When the neutral V(S) defect (site 1 of 3) in ordered MoS0.75SeTe0.25 (P3m1, No. 156) (36-atom supercell) is calculated with rev-vdW-DF2, the calculated gap between the highest occupied and lowest unoccupied levels is 0.000 eV.

We ran PBEsol+D3(BJ) on Cd2PCl (P3m1) and found that its calculated gap between the highest occupied and lowest unoccupied levels is 0.000 eV.